Computed values

At the r2SCAN+rVV10 level, a 3-layer stack of BN in Ab Ba Ab stacking (sites lettered from the bottom, anions in capitals) shows an interplanar spacing across the van der Waals gap between layers 1 and 2 from the bottom of 3.287 Å and an interplanar spacing across the van der Waals gap between layers 2 and 3 from the bottom of 3.287 Å.
At the optB86b-vdW level, a 5-layer stack of WS2 in AbA BcB AbA BcB CbC stacking (sites lettered from the bottom, anions in capitals) (remark: not checked against measurements) shows an interplanar spacing across the van der Waals gap between layers 1 and 2 from the bottom of 3.067 Å, an interplanar spacing across the van der Waals gap between layers 2 and 3 from the bottom of 3.066 Å, an interplanar spacing across the van der Waals gap between layers 3 and 4 from the bottom of 3.067 Å and an interplanar spacing across the van der Waals gap between layers 4 and 5 from the bottom of 3.075 Å.
According to rev-vdW-DF2, 4L-WSe2 in the AbA-BcB-CbC-BcB configuration (sites lettered from the bottom, anions in capitals) (remark: not checked against measurements) has an interplanar spacing across the van der Waals gap between layers 1 and 2 from the bottom of 3.184 Å, an interplanar spacing across the van der Waals gap between layers 2 and 3 from the bottom of 3.176 Å and an interplanar spacing across the van der Waals gap between layers 3 and 4 from the bottom of 3.176 Å.
At the r2SCAN+rVV10 level, MoS2 (5 ML, AbA BcB AbA BaB AcA stacking) (sites lettered from the bottom, anions in capitals) shows an interplanar spacing across the van der Waals gap between layers 1 and 2 from the bottom of 3.099 Å, an interplanar spacing across the van der Waals gap between layers 2 and 3 from the bottom of 3.091 Å, an interplanar spacing across the van der Waals gap between layers 3 and 4 from the bottom of 3.111 Å and an interplanar spacing across the van der Waals gap between layers 4 and 5 from the bottom of 3.101 Å.